Calculated properties

- bare Mo(110), C atom (bonded to 2 H, C and Ru; one of 2 alike) of intact adsorbed tricarbonyl(2,3-dimethylbutadiene)ruthenium, coverage 0.89 per nm²: r2SCAN ΔSCF on r2SCAN+rVV10 geometries (remark: its lab check passed, but had no case like this; at best metastable, as a reacted form is lower) binding energy of the C 1s photoemission line (zero at the Fermi level, calibrated using one measured line) 283.68 eV